Simulation summary

BiSbSeTe$_2$ (C2/m, monoclinic), -3% biaxial strain in the (100) plane
functional: DFT-HSE06
computed minimum direct band gap: 0.405 eV